Simulation summary

PBEsol run on Pb2HfSnO6 (lead hafnium tin oxide) (space group #25) finished: heat of formation = -2.01 eV/atom
PBE run on SiSn (space group P63/mmc) finished: heat of formation = 0.40 eV/atom
PET-MAD-S 1.6 (machine-learned potential) run on Ge3Si5 (space group #38) finished: heat of formation = 0.00 eV/atom
LDA run on half-Heusler PtMgSb finished: heat of formation = -0.72 eV/atom